| Formula | Symmetry | System | Method | Scalar surface stress ½ Tr f (positive if tensile) [N/m] |
|---|---|---|---|---|
| Ni₇PdSi₈ | No. 2 | (-111) surface plane, outermost layer Ni₂Si₂, subsurface Ni₂Si₂ and 2 Si | r2SCAN | 1.7 |